PET-MAD-S 1.6+D3(BJ) (machine-learned potential) run on Nb2O5 (C2/m), +1.5% shear strain between [001] and [010] (remark: doubtful: it relaxed to a cell whose proportions differ from the given one's by over 8%) finished: total energy per atom referenced to zero strain = 0.227 meV atom⁻¹, tangential stress = 0.260 GPa
PET-OMat-S (machine-learned potential) run on CaHfN2 (Imma), P-1-type ordering finished: aggregate shear-wave velocity VS = 4.086 km s⁻¹, Debye temperature (elastic) = 571.6 K
MACE-MPA-0 (machine-learned potential) run on Zr2NiAu3 (P4mm) finished: single-crystal elastic constant C44 = 56.07 GPa, Poisson's ratio (Voigt–Reuss–Hill average) = 0.387
evGW@r2SCAN run on Mg2ZnSe2Te (I-4m2), sheared by +3.38% between the [100] and [001] axes finished: calculated VBM–CBM gap = 3.4 eV